A neutral Sr vacancy in Sr2Rh2Sb (C2/c) was studied in r²SCAN, where its change in net magnetic moment per vacancy equals 0.00 μ_B.

A neutral indium monovacancy in InSr2Ge (P21/m) was studied in r²SCAN, where its change in net magnetic moment per vacancy equals 0.00 μ_B.

Within r²SCAN, a neutral iron monovacancy in CuPd2Fe (P4/mmm) is found to have a change in net magnetic moment per vacancy of -2.96 μ_B.

Within r2SCAN+rVV10, a neutral sulfur monovacancy in ScSbS3 (Pnma) is found to have a change in net magnetic moment per vacancy of 0.00 μ_B.

Within r²SCAN, a neutral praseodymium monovacancy in hexagonal PrO3H3 (remark: 4f moments left out) is found to have a change in net magnetic moment per vacancy of 1 μ_B.

A neutral gallium monovacancy in GaZr4C3 (P63/mmc) was studied in r²SCAN, where its change in net magnetic moment per vacancy equals 0.00 μ_B.

A neutral oxygen monovacancy in tetragonal spinel V2MnO4 (I41/amd) was studied in r²SCAN, where its change in net magnetic moment per vacancy equals 0.00 μ_B.

A neutral magnesium monovacancy in ZnMgS2 (Pna21) was studied in r²SCAN, where its change in net magnetic moment per vacancy equals 0.00 μ_B.

A neutral oxygen monovacancy in perovskite HfCaO3 was studied in GGA-PBEsol, where its change in net magnetic moment per vacancy equals 0.00 μ_B.

A neutral Mn vacancy in Ti4MnRu3 (P4/mmm) was studied in r²SCAN, where its change in net magnetic moment per vacancy equals -2.6 μ_B.

A neutral nitrogen monovacancy in GaCdON (Pca21) was studied in r²SCAN, where its change in net magnetic moment per vacancy equals 0.00 μ_B.

Within r2SCAN+rVV10, a neutral nitrogen monovacancy in PtCa2N2 (Immm) is found to have a change in net magnetic moment per vacancy of 0.72 μ_B.

A neutral Mg vacancy in B2 MgAg (Pm-3m) was studied in r²SCAN, where its change in net magnetic moment per vacancy equals 0.00 μ_B.

A neutral bismuth monovacancy in Mg2BiO4 (Pmna) was studied in r²SCAN, where its change in net magnetic moment per vacancy equals 0.00 μ_B.

Within r2SCAN+rVV10, a neutral tellurium monovacancy in In2Zn3Te6 (R3) is found to have a change in net magnetic moment per vacancy of 0.00 μ_B.

A neutral selenium monovacancy in Dy4Se7 (Pc) was studied in r²SCAN (remark: 4f moments left out), where its change in net magnetic moment per vacancy equals 0.00 μ_B.